Calculated properties

With PBEsol on HSE06 geometries, we obtain for a Cd-on-Ga substitution neighboring a Ge-on-Ga substitution (CdGa–GeGa) in GaN (charge +1, spin 1/2, about C1 symmetry, nucleus: N with 3 Ga at 1.94 to 1.95 Å and 1 Cd at 2.27 Å, with the most spin) an isotropic part of the nitrogen-14 hyperfine tensor of 8.20 MHz, a dipolar hyperfine coupling T of ¹⁴N (A∥ = A_iso + 2T) of 12.6 MHz, a CQ(¹⁴N) of 1.17 MHz and a ∫(ρ↑ − ρ↓) dV over the atom's Voronoi cell of 0.265 electrons.
Calculations on a Ti-on-Al substitution neighboring a Zn-on-Al substitution (TiAl–ZnAl) in AlN (charge +1, spin 1/2, about Cs symmetry, nucleus: N with 3 Al at 1.90 to 1.91 Å and 1 Zn at 2.21 Å, with the most spin) with PBEsol on HSE06 geometries yield an isotropic part of the nitrogen-14 hyperfine tensor of 9.90 MHz, a dipolar hyperfine coupling T of ¹⁴N (A∥ = A_iso + 2T) of 18.6 MHz, a CQ(¹⁴N) of 3.75 MHz and a ∫(ρ↑ − ρ↓) dV over the atom's Voronoi cell of 0.393 electrons.
Calculations on C on N's site next to Mg on B's site in h-BN (P63/mmc) (at the measured lattice, charge +1, spin 1/2, about Cs symmetry, nucleus: N with 3 B at 1.44 to 1.45 Å, 2.45 Å from the atom with the most spin, mean of 2 alike, the higher in isotropic coupling's size of 2 such) with HSE06 hybrid DFT yield an isotropic part of the nitrogen-14 hyperfine tensor of 6.08 MHz, a dipolar hyperfine coupling T of ¹⁴N (A∥ = A_iso + 2T) of 1.94 MHz, a CQ(¹⁴N) of 0.22 MHz, a η of 0.74, a ∫(ρ↑ − ρ↓) dV over the atom's Voronoi cell of 0.031 electrons and an integrated s spin density inside the atomic PAW sphere of 0.003 electrons.
With DD-PBE0 on HSE06 geometries, we obtain for Pd on Si's site in beta-Si3N4 (P63/m) (charge -2, spin 1, about Cs symmetry, nucleus: N with 3 Si at 1.74 to 1.76 Å, 3.0 Å from the atom with the most spin) an isotropic part of the nitrogen-14 hyperfine tensor of 2.46 MHz, a dipolar hyperfine coupling T of ¹⁴N (A∥ = A_iso + 2T) of 0.88 MHz, a CQ(¹⁴N) of -2.32 MHz and a ∫(ρ↑ − ρ↓) dV over the atom's Voronoi cell of 0.033 electrons.